Computed values

Within DFT (PBEsol), a (100) slab of orthorhombic Bi1 Ta1 Te4 [No. 31] (3.9 Å slab) is found to have an electron affinity of 3.7 eV.